According to HSEsol+SOC, Nb2PtNi (P4/mmm) has a volume per atom of 14.7 Å^3/atom.

According to r2SCAN+SOC, WMoRu3Ag3 (Amm2, #38) (at the lattice parameters of WMoRu3Ir3) has a DOS near EF (about ±0.2 eV) of 0.608 states/eV per atom.

At the AM05 level, MgAu2AgAl2 (P-3m1, #164) (remark: doubtful: it includes the strain energy of another functional's geometry) shows an enthalpy of formation of -0.38 eV/atom.

At the HSE06 level, ordered BeSiP1.5Sb0.5 (C2, #5) shows an electron band mass of 0.28 mₑ.

According to PET-MAD-S 1.6 (machine-learned potential), CaCd2ZnTe4 (I-4, #82) (remark: without LO-TO splitting) has a highest Γ-point phonon frequency of 215 cm⁻¹.

According to PET-OMAD-S (machine-learned potential), B3N2As (P3m1, #156) (at 4 GPa) has a volume per atom of 8.1 Å^3/atom.

According to PET-MAD-S 1.6 (machine-learned potential), SrLaAg2Bi2 (P-3m1) has an enthalpy of formation of -0.71 eV/atom.

According to LDA, ordered PbBeS0.5Se1.5 (P3m1, #156) (remark: doubtful: it includes the strain energy of another functional's geometry) has an enthalpy of formation of -0.47 eV/atom.

According to PBEsol, LiSr2NS (P4/mmm, #123) (at the lattice parameters of LiCa2NS) has a DOS near EF (about ±0.2 eV) of 0.115 states/eV per atom.

According to PBEsol, NiAlGa (Amm2) (on the lattice of NiZnGa) has a lowest ω_opt(Γ) (< 0 if imaginary) of 83.07 cm⁻¹.

At the PBEsol level, Cs2H2SeS (Pm) shows a highest zone-center phonon frequency of the computed cell of 2567 cm⁻¹ and a ΔE_mix vs. P21/m CsHS and P21/m CsHSe of 2.856 meV atom⁻¹.

At the rVV10 level, MgRhNiIn (F-43m, #216) shows a volume per atom of 15.8 Å^3/atom.

At the LDA level, VMo2N3 (R32, #155) shows a compression modulus of 394 GPa.

At the PBEsol level, SiS2 (Cc, #9) shows an average S-site bond length (2 nearest neighbors) of 2.143 Å.

According to LDA, ZrTeS4 (P2/m, #10) (shear strain of +3.6% between the [100] and [010] directions) has a lowest ω_opt(Γ) (< 0 if imaginary) of 55.05 cm⁻¹.

According to r2SCAN+D4, Bi4Se3 (R-3m) has an enthalpy of formation of -0.30 eV/atom.

At the r2SCAN level, BaCaIn2Al2Te8 (P422) (-3% biaxial strain in the (001) plane) shows a volume per atom of 34.2 Å^3/atom.

According to PET-OMat-S (machine-learned potential), MgLaNi2Si2 (P-3m1, #164) has an enthalpy of formation of -0.63 eV/atom.

According to HSE06, Li2MgGeTe4 (I-4, #82) has a volume per atom of 31.3 Å^3/atom.

At the WC level, β-MoGe2 (I4/mmm, #139) (ε_[100] = -3.6%, uniaxial) shows a lowest ω_opt(Γ) (< 0 if imaginary) of 206.7 cm⁻¹.

According to vdW-DF-cx, Ga3AlAs2Bi2 (Cmm2) has a volume per atom of 27.3 Å^3/atom.

At the OFR2 level, L12 TaAl3 shows an enthalpy of formation of -0.17 eV/atom. In the lab, TaAl3 (I4/mmm) shows a formation enthalpy of -95.3 kJ/mol (298 K, Knudsen effusion mass spectrometry).

According to r2SCAN, Pd3Cd2 (I4/mmm, #139) has a volume per atom of 16.5 Å^3/atom.

At the r2SCAN level, MgTe (F-43m) (+4.5% shear strain between [001] and [110]) (remark: without LO-TO splitting) shows a highest Γ-point phonon frequency of 239 cm⁻¹. As measured, unstrained MgTe (phase not stated) has a zone-centre TO phonon of 235 cm⁻¹ (300 K, Raman spectroscopy).

At the PET-OMat-S (machine-learned potential) level, In2Se (Cmcm, #63) shows an enthalpy of formation of -0.31 eV/atom.

According to SCAN0, ordered In0.25Ga0.25Al0.5N (P-42m, #111) has a computed minimum direct band gap of 4.096 eV.

According to PBEsol, MoW2Rh5 (Amm2) has a polycrystalline longitudinal elastic wave velocity vl of 6.067 km/s, a S-wave velocity of the polycrystalline material of 3.364 km/s and a Debye temperature derived from elastic moduli of 461.7 K.

According to GAM, YScV2O8 (I-4m2) has a volume per atom of 12.9 Å^3/atom.

At the LDA level, CrSn2 (I4/mmm, #139) shows an enthalpy of formation of 0.45 eV/atom.

According to HSE06, ordered Ta0.5Nb0.5 (P2_1/m, #11) has a computed bandgap of 0.00 eV.

At the PET-OMat-S (machine-learned potential) level, TiHf2 (Cmmm, #65) (remark: without LO-TO splitting) shows a highest Γ-point phonon frequency of 174 cm⁻¹.

According to r2SCAN, FrRb2I2Br (Cm, #8) (remark: doubtful) has a hole conductivity effective mass (directional harmonic mean) of 1.789 mₑ.